Simulation summary

gadolinium neptunium selenide GdNpSe$_4$ (space group Imm2, orthorhombic)
functional: r2SCAN+rVV10
electronic DOS at the Fermi energy: 0.55 per eV per atom